DFT results

Task: estimate the r2SCAN+rVV10 result for As2O2Cl6 [P21/c].
Answer: gap slope with pressure -0.6 meV/GPa, calculated gap slope with log volume 0.01 eV, calculated least direct gap slope with log volume 0.59 eV and hydrostatic bulk modulus 11.3 GPa

Task: estimate the r2SCAN+rVV10 result for strontium bismuth sulfide (Sr<sub>4</sub>Bi<sub>2</sub>S) [Cmce].
Answer: gap slope with pressure 70.2 meV/GPa, calculated gap slope with log volume -2.34 eV, calculated least direct gap slope with log volume -2.34 eV and hydrostatic bulk modulus 33.3 GPa

Task: estimate the r2SCAN+U result for lanthanum cobalt oxide (La<sub>3</sub>CoO<sub>6</sub>) [Cmc2<sub>1</sub>].
Answer: gap slope with pressure -11.8 meV/GPa, calculated gap slope with log volume 1.37 eV, calculated least direct gap slope with log volume 1.40 eV, log moment slope with log volume 0.03 and hydrostatic bulk modulus 115 GPa

Q: What does r2SCAN+rVV10 give for C<sub>4</sub>H<sub>12</sub>Cl<sub>4</sub>FeP [P6<sub>3</sub>mc]?
A: The gap slope with pressure is -105 meV/GPa, the calculated gap slope with log volume is 0.90 eV, the calculated least direct gap slope with log volume is 0.90 eV, the log moment slope with log volume is 0.02 and the hydrostatic bulk modulus is 8.5 GPa.

Q: What does r2SCAN+rVV10 give for C<sub>6</sub>H<sub>4</sub>N<sub>3</sub>NaO<sub>3</sub>S [P2<sub>1</sub>/c]?
A: The gap slope with pressure is -106 meV/GPa, the calculated gap slope with log volume is 1.29 eV, the calculated least direct gap slope with log volume is 1.23 eV and the hydrostatic bulk modulus is 12.2 GPa.

Q: What does r2SCAN+rVV10 give for ordered W<sub>0.5</sub>Mo<sub>0.5</sub>Se<sub>1.5</sub>S<sub>0.5</sub> [P-6m2]?
A: The gap slope with pressure is -17.0 meV/GPa, the calculated gap slope with log volume is 0.67 eV, the calculated least direct gap slope with log volume is -1.53 eV and the hydrostatic bulk modulus is 39.5 GPa.

Q: What does r2SCAN+rVV10 give for Zn2In2Se5 [R3m]?
A: The gap slope with pressure is 88.3 meV/GPa, the calculated gap slope with log volume is -4.57 eV, the calculated least direct gap slope with log volume is -4.57 eV and the hydrostatic bulk modulus is 51.7 GPa.

Task: estimate the r2SCAN+rVV10 result for RbCsGeS<sub>3</sub> [C2/m].
Answer: gap slope with pressure 0.1 meV/GPa, calculated gap slope with log volume 0.00 eV, calculated least direct gap slope with log volume -0.63 eV and hydrostatic bulk modulus 19.1 GPa

Task: estimate the r2SCAN+U result for Na4Fe2(PO4)3 [R-3c].
Answer: gap slope with pressure 1.8 meV/GPa, calculated gap slope with log volume -0.18 eV, calculated least direct gap slope with log volume -0.18 eV, log moment slope with log volume 0.01 and hydrostatic bulk modulus 96.5 GPa

Q: What does r2SCAN+rVV10 give for tetragonal SnK<sub>2</sub>Cl<sub>6</sub> [P4/mnc]?
A: The gap slope with pressure is -45.4 meV/GPa, the calculated gap slope with log volume is 0.85 eV, the calculated least direct gap slope with log volume is 0.85 eV and the hydrostatic bulk modulus is 18.6 GPa.
In experiments on SnK2Cl6 (Fm-3m), the bulk modulus is 14.3 GPa.

Task: estimate the r²SCAN result for Sr<sub>3</sub>B<sub>6</sub>O<sub>11</sub>F<sub>2</sub> [P2<sub>1</sub>].
Answer: gap slope with pressure 78.9 meV/GPa, calculated gap slope with log volume -6.92 eV, calculated least direct gap slope with log volume -6.92 eV and hydrostatic bulk modulus 87.7 GPa

Q: What does r2SCAN+rVV10 give for CeI2F [No. 194]?
A: The gap slope with pressure is -11.5 meV/GPa, the calculated gap slope with log volume is 0.26 eV, the calculated least direct gap slope with log volume is 0.26 eV, the log moment slope with log volume is 0.03 and the hydrostatic bulk modulus is 22.4 GPa.